DFT results

r2SCAN predicts that Ga₂MoO₆ (space group P4₂/mnm, no. 136) has a gap slope with pressure of 2.3 meV/GPa, a computed gap slope with log volume of -0.51 eV, a computed least direct gap slope with log volume of -0.51 eV and a hydrostatic bulk modulus of 218 GPa.
r2SCAN predicts that CuGeS₇Sm₃ (space group P6₃, no. 173) (remark: 4f levels left out) has a gap slope with pressure of -22.1 meV/GPa, a computed gap slope with log volume of 1.56 eV, a computed least direct gap slope with log volume of 0.86 eV and a hydrostatic bulk modulus of 70.3 GPa.
r2SCAN predicts that Ba₂F₄O₃W (space group Cc, no. 9) has a gap slope with pressure of 19.8 meV/GPa, a computed gap slope with log volume of -1.26 eV, a computed least direct gap slope with log volume of -1.30 eV and a hydrostatic bulk modulus of 63.9 GPa.
r2SCAN gives EuKO₉P₃ (space group P6̄c2, no. 188) a gap slope with pressure of -18.6 meV/GPa, a computed gap slope with log volume of 0.78 eV, a computed least direct gap slope with log volume of 0.76 eV, a log moment slope with log volume of 0.00 and a hydrostatic bulk modulus of 41.6 GPa.
r2SCAN predicts that Cs₂F₄OTe (space group Cmcm, no. 63) has a gap slope with pressure of -6.0 meV/GPa, a computed gap slope with log volume of 0.12 eV, a computed least direct gap slope with log volume of 0.17 eV and a hydrostatic bulk modulus of 19.6 GPa.
r2SCAN+rVV10 gives C₂₀H₁₂Cd₃N₁₄S₆ (space group P1̄, no. 2) a gap slope with pressure of 9.9 meV/GPa, a computed gap slope with log volume of -0.15 eV, a computed least direct gap slope with log volume of -0.51 eV and a hydrostatic bulk modulus of 14.8 GPa.
r2SCAN predicts that BaF₆Zn (space group R3̄m, no. 166) has a gap slope with pressure of -8.6 meV/GPa, a computed gap slope with log volume of 0.47 eV, a computed least direct gap slope with log volume of 0.33 eV, a log moment slope with log volume of 0.20 and a hydrostatic bulk modulus of 55.1 GPa.
r2SCAN predicts that CsLiN2H4S2O6 (space group P-1) has a gap slope with pressure of 207 meV/GPa, a computed gap slope with log volume of -3.39 eV, a computed least direct gap slope with log volume of -4.82 eV and a hydrostatic bulk modulus of 16.4 GPa.
r2SCAN+rVV10 predicts that Tl2PtBr2Cl2 (space group Pmm2) has a gap slope with pressure of -196 meV/GPa, a computed gap slope with log volume of 3.76 eV and a hydrostatic bulk modulus of 19.1 GPa.
r2SCAN+rVV10 gives C₄H₅CdN₂O₄P (space group P2₁/c, no. 14) a gap slope with pressure of -76.0 meV/GPa, a computed gap slope with log volume of 1.96 eV, a computed least direct gap slope with log volume of 1.85 eV and a hydrostatic bulk modulus of 25.8 GPa.
r2SCAN+U+rVV10 gives Cl₆Fe₂Tl (space group C2, no. 5) a gap slope with pressure of -22.1 meV/GPa, a computed gap slope with log volume of 0.28 eV, a computed least direct gap slope with log volume of 0.25 eV, a log moment slope with log volume of 0.03 and a hydrostatic bulk modulus of 12.5 GPa.
r2SCAN+rVV10 gives LaMg3As3 (space group P63/mmc) a gap slope with pressure of -31.9 meV/GPa, a computed gap slope with log volume of 1.87 eV, a computed least direct gap slope with log volume of 1.73 eV and a hydrostatic bulk modulus of 58.6 GPa.
r2SCAN+U predicts that CaVO3 (space group P-1) has a gap slope with pressure of -13.6 meV/GPa, a computed gap slope with log volume of 2.46 eV, a computed least direct gap slope with log volume of 1.56 eV, a log moment slope with log volume of 0.63 and a hydrostatic bulk modulus of 182 GPa.
r2SCAN predicts that BaCuS₂ScSe (space group Cmcm, no. 63) has a gap slope with pressure of -4.9 meV/GPa, a computed gap slope with log volume of 0.28 eV, a computed least direct gap slope with log volume of -0.33 eV and a hydrostatic bulk modulus of 57.2 GPa.
r2SCAN+rVV10 predicts that BiRb₃Se₃ (space group P2₁3, no. 198) has a gap slope with pressure of -11.0 meV/GPa, a computed gap slope with log volume of 0.16 eV, a computed least direct gap slope with log volume of 0.14 eV and a hydrostatic bulk modulus of 14.4 GPa.
r2SCAN predicts that monoclinic RbH2PO4 (space group P21/c) has a gap slope with pressure of 150 meV/GPa, a computed gap slope with log volume of -3.70 eV, a computed least direct gap slope with log volume of -3.70 eV and a hydrostatic bulk modulus of 24.6 GPa.
r2SCAN+rVV10 predicts that Ba₂Bi₂Cd (space group Cmc2₁, no. 36) has a gap slope with pressure of 59.3 meV/GPa, a computed gap slope with log volume of -1.69 eV, a computed least direct gap slope with log volume of -1.69 eV and a hydrostatic bulk modulus of 28.5 GPa.
r2SCAN predicts that Ca₂GeS₃ (space group Immm, no. 71) has a gap slope with pressure of -25.9 meV/GPa, a computed gap slope with log volume of 1.65 eV, a computed least direct gap slope with log volume of 1.05 eV and a hydrostatic bulk modulus of 63.5 GPa.
r2SCAN+rVV10 predicts that C₉H₇FO₂S (space group P1̄, no. 2) has a gap slope with pressure of -169 meV/GPa, a computed gap slope with log volume of 2.10 eV, a computed least direct gap slope with log volume of 1.23 eV and a hydrostatic bulk modulus of 12.4 GPa.
r2SCAN+U gives F₅Fe₆O₇ (space group C2, no. 5) a gap slope with pressure of -8.6 meV/GPa, a computed gap slope with log volume of 1.01 eV, a computed least direct gap slope with log volume of 0.88 eV, a log moment slope with log volume of 0.16 and a hydrostatic bulk modulus of 117 GPa.
r2SCAN gives CdO₅Zn₄ (space group I4̄m2, no. 119) a gap slope with pressure of 3.9 meV/GPa, a computed gap slope with log volume of -0.55 eV, a computed least direct gap slope with log volume of -0.55 eV and a hydrostatic bulk modulus of 140 GPa.
r2SCAN gives NaBeAsO4 (space group I-4) a gap slope with pressure of 53.6 meV/GPa, a computed gap slope with log volume of -3.45 eV, a computed least direct gap slope with log volume of -5.08 eV and a hydrostatic bulk modulus of 64.5 GPa.
r2SCAN+U predicts that SrMn2F6 (space group C2/m) has a gap slope with pressure of 1.7 meV/GPa, a computed gap slope with log volume of -0.09 eV, a computed least direct gap slope with log volume of 0.32 eV, a log moment slope with log volume of 0.01 and a hydrostatic bulk modulus of 51.4 GPa.
r2SCAN+rVV10 gives Ag₃Bi₄Y₃ (space group I4̄3d, no. 220) a gap slope with pressure of 0.0 meV/GPa, a computed gap slope with log volume of 0.00 eV, a computed least direct gap slope with log volume of -1.20 eV and a hydrostatic bulk modulus of 70.9 GPa.
r2SCAN gives F₈MgSc₂ (space group C2/m, no. 12) a gap slope with pressure of 4.9 meV/GPa, a computed gap slope with log volume of -0.36 eV, a computed least direct gap slope with log volume of 0.08 eV and a hydrostatic bulk modulus of 73.2 GPa.
r2SCAN predicts that AgAl₂B₂O₇ (space group C2, no. 5) has a gap slope with pressure of 27.2 meV/GPa, a computed gap slope with log volume of -2.70 eV, a computed least direct gap slope with log volume of -2.00 eV, a log moment slope with log volume of 0.10 and a hydrostatic bulk modulus of 99.4 GPa.
r2SCAN gives CaGe(PO4)2 (space group C2/m) a gap slope with pressure of 75.7 meV/GPa, a computed gap slope with log volume of -6.14 eV, a computed least direct gap slope with log volume of -4.01 eV and a hydrostatic bulk modulus of 81.1 GPa.
r2SCAN+U gives SrCr2SnO6 (space group R3) a gap slope with pressure of -15.2 meV/GPa, a computed gap slope with log volume of 2.54 eV, a log moment slope with log volume of 0.21 and a hydrostatic bulk modulus of 168 GPa.
r2SCAN predicts that CsAgP2O6 (space group P21/c) has a gap slope with pressure of 9.0 meV/GPa, a computed gap slope with log volume of -0.32 eV, a computed least direct gap slope with log volume of -0.27 eV and a hydrostatic bulk modulus of 35.3 GPa.
r2SCAN gives BaMnS₄Y (space group P1̄, no. 2) a gap slope with pressure of 25.7 meV/GPa, a computed gap slope with log volume of -0.97 eV, a computed least direct gap slope with log volume of -1.13 eV, a log moment slope with log volume of 0.02 and a hydrostatic bulk modulus of 37.7 GPa.
r2SCAN gives CaRhF5 (space group C2/c) a gap slope with pressure of 29.8 meV/GPa, a computed gap slope with log volume of -2.38 eV, a computed least direct gap slope with log volume of -2.38 eV and a hydrostatic bulk modulus of 80.0 GPa.
r2SCAN gives BaFO₂Sc (space group P4/mmm, no. 123) a gap slope with pressure of 21.4 meV/GPa, a computed gap slope with log volume of -2.75 eV, a computed least direct gap slope with log volume of -2.13 eV and a hydrostatic bulk modulus of 128 GPa.